Computed values

* amorphous In-Ga-Zn oxide (In:Ga:Zn = 2:1:2), O atom (bonded to 3 In and 1 Zn; 2.62 Å from the defect) at an O vacancy holding one H (charge -1; as H on metal; the missing O was bonded to 3 In and 1 Zn; nearest metals In at 1.8 Å, In at 2.2 Å, Zn at 2.2 Å, In at 2.3 Å and Zn at 3.7 Å): r2SCAN meta-GGA (remark: such values missed their lab check; a learned potential made the glass; it may ionize in a larger cell; metals trap two of the electrons, and in HSE06 such forms are almost never as stable as charge +1) NQCC C_Q for ¹⁷O -1.99 MHz, EFG tensor asymmetry 0.65
* GaAlAs2 (P-4m2) with Mg on 3.12% of the Ga sites (3.4×10²⁰ cm⁻³), ordered alloy, periodic array of neutral dopants, at the undoped r2SCAN lattice, no spin-orbit coupling: r2SCAN meta-GGA (remark: not checked against measurements) free-hole count per dopant 1
* titanium disilicide (TiSi₂) [Fddd], random substitution of titanium by rhenium, 11.9 defects per 100 lattice sites, i.e. 36% of the Ti sublattice: DFT (PBEsol) density of states at the Fermi level 0.35 states/(eV atom)
* tetragonal Hf₀.₅Zr₀.₅O₂:Y,Ta (P42/nmc, 6.25% Y and 6.25% Ta relative to all cations), epitaxial constraint: polar phase (001), biaxial strain 0%, orientation of lowest energy for this phase, 1 SQS, Hf₁₄Zr₁₄Y₂Ta₂O₆₄: r2SCAN+rVV10 mean bond length around Ta 1.957 angstrom, mean bond length around O 2.130 angstrom
* α-germanium, gallium-nitrogen pair (Ga_Ge–N_Ge), at the measured lattice, charge -1, spin 1/2, about C3v symmetry, nucleus: Ga with 1 N at 2.14 Å and 3 Ge at 2.48 Å, part of the defect, 3.4 Å from the atom with the most spin: DD-PBE0 on HSE06 geometries (remark: the cell is far too small for this state; sensitive to the k-mesh) atomic spin population (Voronoi partitioning) 0.021 electrons
* (001) surface of CuCl₂, reaction Cu(dmpe)* + 2 Cl* → Cu vacancy + CuCl2(dmpe)(g) (dmpe = 1,2-bis(dimethylphosphino)ethane) at a top Cu atom (originally bonded to 4 Cl), 1.67 nm^2 surface supercell: r2SCAN+rVV10 (remark: not checked against measurements; a lower magnetic state may exist; a state may be metastable) desorption energy (E_des) of the etch product 2.84 eV
* the gas-phase dissociative electron attachment e⁻ + BH2(NiPr2) → BH(NiPr2) + H⁻: r2SCAN-D4//ωB97X-D3(BJ) (remark: not checked against measurements) thermochemical threshold at 0 K 3.59 eV
* gas-phase dissociative ionization e⁻ + AlCl3(PMe3) → AlCl3 + PMe3⁺ + 2 e⁻: CCSD(T)//ωB97X-D3(BJ) (remark: not checked against measurements) thermochemical threshold at 0 K 9.39 eV
* alpha-quartz germanium dioxide, hafnium-silicon pair (Hf_Ge–Si_Ge), charge 0, atom: O with 1 Si at 1.61 Å and 1 Hf at 1.94 Å, 1.6 Å from the defect: r2SCAN ΔSCF (remark: such values missed their lab check) O 1s core-level binding energy shift from the defect-free crystal -0.62 eV, initial-state term of ΔEB(O 1s) (defective minus perfect crystal) -0.89 eV, final-state contribution to the O 1s core-level shift relative to the perfect crystal 0.27 eV
* cubic indium oxide, nitrogen-vacancy pair (N_O–V_O), net magnetization 1 μB (q = +2), 0 μB (q = +1), metastable geometry for q = +2: r2SCAN meta-GGA (remark: one charge is never the lowest (negative U); the host also self-traps holes; from an extrapolated curve; such barriers missed their lab check, and real ones can be far lower) Marcus hole-capture barrier, q = +1 0.08 eV
* bare (0001) surface of α-Al₂O₃, band of the Al-F stretch of F bonded to Al (one mode per cell) at the reacting site after the step MoF6 → MoF5* + F*, supercell cross-section 1.4 nm²: rev-vdW-DF2 (remark: the product may have lower forms) average bond length for the stretching mode 1.684 angstrom
* excess Co atom in non-crystalline Nb₂O₅, in charge state +3, EF = (E_VBM + E_CBM)/2, averaged over the most favourable site per cell: r2SCAN+rVV10 on r2SCAN geometries (remark: not checked against measurements; a learned potential made the glass; the glass settled further in some cells) solution energy relative to bulk Co -1.61 eV, solution energy relative to a free Co atom -6.51 eV
* α-cristobalite SiO2(101) with 4.9 single silanols per nm², reaction O-H* + BEt3 → O-BEt2* + C2H6 (first ligand exchange), 1.63 nm² cell: HSE06-D3(BJ)//r2SCAN+rVV10 with a ωB97M-V cluster correction (remark: r2SCAN+rVV10 missed its lab check on barriers) ΔE‡ relative to the adsorbed reactants 1.09 eV, ΔE‡ relative to separated reactants 0.51 eV, reverse energy barrier from the product state before desorption 2.47 eV, effective activation barrier E_eff (maximum height of any state above any preceding state, desorption included) 1.09 eV
* amorphous InGaZnO₄ with 6.9 OH/nm², band of the antisymmetric Zn-O stretch of O bonded to Hf and two Zn (one mode per cell) at the reacting site before the step O-H* + O-HfCl3* → (O)2HfCl2* + HCl (earlier: HfCl4 binds at O-H and loses Cl as HCl), supercell cross-section 1.2 nm²: rev-vdW-DF2 (remark: one small patch, and a learned potential made the glass) average bond length for the stretching mode 1.972 angstrom
* bare m-HfO₂(-111) surface, C atom (in C4H10N; bonded to 3 H and C; one of 2 alike) of the adsorbed product of the step SiH2(NEt2)2 → SiH2(NEt2)* + NEt2*, surface coverage 0.76 nm⁻²: PBEsol ΔSCF on r2SCAN+rVV10 geometries (remark: not checked against measurements; the product may have lower forms) C 1s chemical shift with respect to C bonded to 3 H and C in BDEAS vapor -0.74 eV
* single Mo adatom on the Al_0.75Ru_0.25 top layer of Al(111): transition-state theory on PBEsol with r2SCAN+rVV10's prefactor (remark: not checked against measurements; a lower route may have been missed; a lower site may have been missed; the adatom is metastable, as it's lower once it enters or rearranges the surface; the adatom is partly embedded, or the surface buckles under it; functionals disagree on its spin; the added element's arrangement is assumed) rate constant k_hop(25 °C) per path, easiest direction 1.4e-32 s⁻¹, rate constant k_hop(100 °C) per path, easiest direction 1.4e-23 s⁻¹, rate constant k_hop(250 °C) per path, easiest direction 2.5e-13 s⁻¹, rate constant k_hop(400 °C) per path, easiest direction 1.2e-07 s⁻¹
* clean Ir(111), band of the symmetric Mo-F stretch of F bonded to Ir and Mo (mixed with the skeletal bend at Mo bonded to five F and Ir; the higher in wavenumber of 2 such; one mode per cell) at the reacting site after the step MoF6 → MoF5* + F*, supercell cross-section 1.0 nm²: r2SCAN+rVV10 (remark: the product may have lower forms) average bond length for the stretching mode 2.140 angstrom, Cartesian force constant of the bonded pair projected onto the bond axis 1.9 eV/Å², portion of the band attributable to the stated motion 37 %
* amorphous In-Ga-Zn oxide (In:Ga:Zn = 1:1:4), O atom (neighbours Zn at 1.99 Å (which has 4 O), Zn at 2.07 Å (3 O), In at 2.11 Å (5 O), In at 2.22 Å (6 O); 3.22 Å from the defect) at an O vacancy (charge 0; the missing O was bonded to 4 Zn; nearest metals Zn at 1.6 Å, Zn at 1.7 Å, Zn at 1.8 Å, Zn at 1.8 Å and Ga at 3.5 Å): r2SCAN with a full core hole (remark: such values missed their lab check; a learned potential made the glass) defect-induced shift of the same atom's O K-edge onset -0.11 eV, O K-edge XAS centroid shift vs. the same atom in the defect-free structure 0.15 eV
* pristine MgO(100), ordered monolayer of the carboxylic acid C7H6O2 (R-COOH → RCOO* + H*, R = phenyl, H* on a surface anion), Γ = 3.79 molecules nm⁻², 2/cell: r2SCAN+rVV10 on rev-vdW-DF2 geometries (remark: not checked against measurements) average reaction energy per adsorbate (uncoated surface and gas as reference, negative = favourable) -2.05 eV
* layered hexagonal phase of AlN containing zinc at 8.33% and zirconium at 8.33% of the cation sites, constrained to stay flat, film constrained in plane to the (0001) net of the wurtzite phase, equibiaxial strain -3%, alloy modeled by one Al₄₀Zn₄Zr₄N₄₈ SQS: r2SCAN+rVV10 CN_eff(N) 3.2, mean bond length around N 1.791 angstrom
* Si₄O₅N₂ in non-crystalline form, reaction Si-O + HCl → Si-Cl + H-O of one molecule with one Si-O bond, single site chosen for a low-energy TS and product: bond length 1.64 Å, Si under attack bound to 3 O and 1 N, departing O bound to 2 Si with a bond angle of 94°: PBE0-D3(BJ) on r2SCAN+rVV10 geometries (remark: the same calculation in r2SCAN+rVV10 missed its lab check on reaction energies; a learned potential made the glass) ΔEr with respect to the isolated gas molecule and the empty glass host (exothermic if < 0) -0.51 eV
* unsupported (111) nanosheet comprising 6 cationic layers of orthorhombic Pca21-ZrO₂, polar axis [001], adsorbed species: OH⁻ (positive face) and H⁺ (negative face), 1 each per 46 Å²: r2SCAN on r2SCAN+rVV10 geometries (remark: not checked against measurements; sensitive to the arrangement of H) vacuum level difference between the polar faces (positive minus negative) 0.45 eV
* scandium trialuminide (Al₃Sc) [Pm-3m], potassium diffusion by exchange with a vacancy, replacing aluminum, with an aluminum-site vacancy as its partner: r2SCAN meta-GGA (remark: this method missed its lab check) Q at fixed vacancy concentration 0.91 eV
* the transition state of the gas-phase protolysis Sn(N(CH3)2)4 + CH3OH → Sn(N(CH3)2)3(CH3O) + HN(CH3)2, singlet path: ωB97X-D3(BJ) abs(ν_imag) 973 cm⁻¹, Hirshfeld fragment charge (first reactant) 0.10 e